Computed values

At the GGA-PBEsol level, PbMoO4 in I4_1/a (at 16 GPa) shows an average electron effective mass of 0.85 m_e.

At the HSE level, YCuS2 in C2/m (on the lattice of YCuSe2) (remark: doubtful) shows an average electron effective mass of 0.89 m_e.

At the r²SCAN level, BaSrCa2As2O in I4mm shows an average electron effective mass of 0.26 m_e.

According to r²SCAN, K4MgAsP in R3m has an average electron effective mass of 0.24 m_e.

At the TM level, LiSbO2 in P2_1/m (remark: doubtful) shows an average electron effective mass of 0.96 m_e.

At the GGA-PBEsol level, brookite TiO2 in Pbca shows an average electron effective mass of 1.45 m_e. In the lab, TiO2 (anatase, I41/amd) shows an electron mass of 1 m_e (smallest effective mass, slightly oxygen-deficient).

At the r²SCAN level, BaPbIn4O8 in Pm (remark: doubtful) shows an average electron effective mass of 0.54 m_e.

At the rev-vdW-DF2 level, In3GaSe3S in Cm (-2% biaxial strain in the (100) plane) shows an average electron effective mass of 0.11 m_e.

At the GGA-PBEsol level, MgHfTiO5 in Cmc21 (+0.8% biaxial strain in the (001) plane) (remark: doubtful) shows an average electron effective mass of 2.56 m_e.

At the r²SCAN level, SnMg5Se4Te2 in P3m1 shows an average electron effective mass of 0.91 m_e.

At the AM05 level, Li2InICl2 in I-42m shows an average electron effective mass of 0.59 m_e.

According to TASK, C22H14N2 in P21/c (at 4 GPa) (remark: doubtful) has an average electron effective mass of 1.26 m_e.

According to LDA, LuAlH6 in R-3m (at 8 GPa) (remark: doubtful) has an average electron effective mass of 0.26 m_e.

According to r²SCAN, AgCuZnSiSe4 in I-4 has an average electron effective mass of 0.12 m_e.

According to r²SCAN, NaAgIn2Se4 in Aem2 has an average electron effective mass of 0.14 m_e.

According to HSE, Ba2AlTaO6 in Fm-3m has an average electron effective mass of 0.84 m_e.